{"compound": "tetragonal intermetallic Ca₂Au₂Pb", "space_group": "P4/mbm", "system": "+2% axial strain along [110] at fixed cross-section", "method": "r²SCAN", "near-Fermi-level density of states (DOS, window half-width ≈ 0.2 eV) [states/eV per atom]": 0.403, "σ_uniaxial (tensile > 0) [GPa]": 1.649}